reaction Pt(CH3)(Cp)* → Pt(CH3)* + (Cp)* on Si-terminated PtSi(011) (axes b < a < c) / RPBE//rev-vdW-DF2 (remark: the surface itself rearranges) / activation barrier from the adsorbed reactant: 0.07 eV
CH3-covered Ru(10-11), surface cell area 0.93 nm² / rev-vdW-DF2 (remark: at best metastable in rev-vdW-DF2; a forced packing, past saturation) / work function (11.9 per nm²): 4.34 eV / mean Bader charge per adsorbate (11.9 per nm²): -0.25 e / work function (13.0 per nm²): 4.05 eV / mean Bader charge per adsorbate (13.0 per nm²): -0.25 e
SiH-covered Ni(111), surface cell area 0.85 nm² / rev-vdW-DF2 (remark: at best metastable in rev-vdW-DF2; lies above a mixture of thinner and denser layers in rev-vdW-DF2) / work function (16.5 per nm²): 4.46 eV / mean Bader charge per adsorbate (16.5 per nm²): 0.20 e
hydroxylated (101) face of α-cristobalite SiO2 with 4.9 OH nm⁻² present as single silanols, band of the skeletal bend at C bonded to three C and N (mixed with the skeletal bend at Mo bonded to three N and O; rock of CH3 bonded to C; the 2nd highest in wavenumber of 3 such; one mode per cell) at the reacting site after the step O-H* + Mo(NtBu)2(NMe2)2 → O-Mo(NtBu)2(NMe2)* + HNMe2, cell area 1.6 nm² / r²SCAN+rVV10 (remark: such values missed their lab check in r2SCAN+rVV10; the product may have lower forms) / harmonic wavenumber: 467 cm-1 / harmonic wavenumber with D in place of H: 418 cm-1
one Pd atom on free-standing monolayer h-BN with a four-atom hole (one N and its three neighbours) whose 6 rim atoms each carry one H, where it lands, in a periodic sheet of 74 atoms / HSE06+rVV10 on r²SCAN+rVV10 geometries / highest filled level relative to the vacuum (on the atom's side): -5.40 eV / lowest empty level relative to the vacuum (on the atom's side): -2.41 eV
La-Au-In compound LaAuIn (space group P-62m), r2SCAN-relaxed structure / HSE06 / product ρλ of resistivity and mean free path (constant mean free path, along a): 42.3 ×10⁻¹⁶ Ω m² / product ρλ of resistivity and mean free path (constant mean free path, along c): 15.4 ×10⁻¹⁶ Ω m² / product ρλ of resistivity and mean free path (constant mean free path, from the conductivity's mean over directions): 26.8 ×10⁻¹⁶ Ω m²
SiMe3(NMe2) adsorbed on β-Si3N4(0001) with 6.0 OH and 6.0 NH per nm², coverage 0.67 per nm², intact / ωB97M-V//r²SCAN+rVV10 (remark: not checked against measurements; the surface is metastable, as it has a lower form) / adsorption energy (negative if bound): -0.90 eV
IrSn4 (space group I41/acd), r2SCAN structure / r2SCAN / mean Fermi velocity: 7.22 ×10⁵ m/s
wurtzite Al0.83Sc0.17N alloyed with Ga at 16.7% of the cation sites, no applied stress, one SQS realization with cell contents Al32Sc8Ga8N48, uniformly poled (one domain) / PBEsol (remark: not checked against measurements) / piezoelectric constant e33: 1.82 C/m² / piezoelectric constant e31: -0.67 C/m² / piezoelectric constant e15: -0.31 C/m² / piezoelectric constant e31,f of a clamped film: -1.46 C/m²
an isolated pair of neutral Mo and Sn atoms, lowest electronic state found, positive if the Sn end is positive / scalar-relativistic r²SCAN / dipole moment (0.35 Å apart): -1.13 D / dipole moment (0.4 Å apart): -2.63 D / dipole moment (0.45 Å apart): -3.41 D / dipole moment (0.5 Å apart): -3.78 D / dipole moment (0.6 Å apart): -5.23 D / dipole moment (0.7 Å apart): -4.95 D
amorphous In-Ga-Zn oxide (In:Ga:Zn = 10:1:1), O atom (bonded to 3 In at 2.06 to 2.18 Å) (the lower in coupling of 2 such), defect-free, quenched sample 1 / LAK on r²SCAN geometries (remark: such values missed their lab check; a learned potential made the glass) / quadrupole coupling C_Q of ¹⁷O: -3.73 MHz
gas-phase dissociation BCl2(OMe)⁺ → BCl(OMe)⁺ + Cl / ωB97M-V//ωB97X-D3(BJ) (remark: not checked against measurements) / dissociation energy at 0 K: 0.72 eV